DFT results

1. ZrThF8 (space group P2_1/c, no. 14): r²SCAN + spin-orbit coupling SOC-induced valence-band spin splitting 0.00 meV, valence-band spin-splitting constant 0.00 eV Å, conduction band spin-splitting energy 0.00 meV, CB spin-splitting coefficient α 0.00 eV Å
2. C17H14BFN2O2 (space group P21): r²SCAN + spin-orbit coupling SOC-induced valence-band spin splitting 0.00 meV, conduction band spin-splitting energy 0.00 meV
3. Cd2TeO5 (space group C2/c): r²SCAN + spin-orbit coupling SOC-induced valence-band spin splitting 0.00 meV, valence-band spin-splitting constant 0.00 eV Å, conduction band spin-splitting energy 0.00 meV, CB spin-splitting coefficient α 0.00 eV Å
4. MgKAs (space group P4/nmm, no. 129): r²SCAN + spin-orbit coupling SOC-induced valence-band spin splitting 0.00 meV, valence-band spin-splitting constant 0.00 eV Å, conduction band spin-splitting energy 0.00 meV, CB spin-splitting coefficient α 0.00 eV Å
5. Ra2IBrF2 (space group P4mm, no. 99): r²SCAN + spin-orbit coupling SOC-induced valence-band spin splitting 0.00 meV, conduction band spin-splitting energy 0.00 meV
6. Ni3Mg2O8 (space group P6_3mc, no. 186): r²SCAN + spin-orbit coupling SOC-induced valence-band spin splitting 0.00 meV, conduction band spin-splitting energy 0.00 meV
7. C10H9AuBrNS (space group P-1, no. 2): r²SCAN + spin-orbit coupling SOC-induced valence-band spin splitting 0.00 meV, valence-band spin-splitting constant 0.00 eV Å, conduction band spin-splitting energy 0.00 meV, CB spin-splitting coefficient α 0.00 eV Å
8. PaCa2P3 (space group C2/m, no. 12): r²SCAN + spin-orbit coupling SOC-induced valence-band spin splitting 0.00 meV, valence-band spin-splitting constant 0.00 eV Å, conduction band spin-splitting energy 0.00 meV, CB spin-splitting coefficient α 0.00 eV Å
9. NaK2BrF2 (space group P4/mmm, no. 123): r²SCAN + spin-orbit coupling SOC-induced valence-band spin splitting 0.00 meV, valence-band spin-splitting constant 0.00 eV Å, conduction band spin-splitting energy 0.00 meV, CB spin-splitting coefficient α 0.00 eV Å
10. HfCs2O3 (space group Cmcm, no. 63): r²SCAN + spin-orbit coupling SOC-induced valence-band spin splitting 0.00 meV, valence-band spin-splitting constant 0.00 eV Å, conduction band spin-splitting energy 0.00 meV, CB spin-splitting coefficient α 0.00 eV Å
11. TaKH2Cl8 (space group P-1, no. 2): r²SCAN + spin-orbit coupling SOC-induced valence-band spin splitting 0.00 meV, valence-band spin-splitting constant 0.00 eV Å, conduction band spin-splitting energy 0.00 meV, CB spin-splitting coefficient α 0.00 eV Å
12. C2H12F5N6Sb (space group C2/m, no. 12): r²SCAN + spin-orbit coupling SOC-induced valence-band spin splitting 0.00 meV, valence-band spin-splitting constant 0.00 eV Å, conduction band spin-splitting energy 0.00 meV, CB spin-splitting coefficient α 0.00 eV Å
13. CaGeO3 (space group P-1, no. 2): r²SCAN + spin-orbit coupling SOC-induced valence-band spin splitting 0.00 meV, valence-band spin-splitting constant 0.00 eV Å, conduction band spin-splitting energy 0.00 meV, CB spin-splitting coefficient α 0.00 eV Å
14. IrI2Cl (space group C2/m, no. 12): r²SCAN + spin-orbit coupling SOC-induced valence-band spin splitting 0.00 meV, valence-band spin-splitting constant 0.00 eV Å, conduction band spin-splitting energy 0.00 meV, CB spin-splitting coefficient α 0.00 eV Å
15. CsMoSbO6 (space group Ima2): r²SCAN + spin-orbit coupling SOC-induced valence-band spin splitting 0.00 meV, conduction band spin-splitting energy 30 meV, CB spin-splitting coefficient α 0.22 eV Å
16. C9H14Br4 (space group P-1, no. 2): r²SCAN + spin-orbit coupling SOC-induced valence-band spin splitting 0.00 meV, valence-band spin-splitting constant 0.00 eV Å, conduction band spin-splitting energy 0.00 meV, CB spin-splitting coefficient α 0.00 eV Å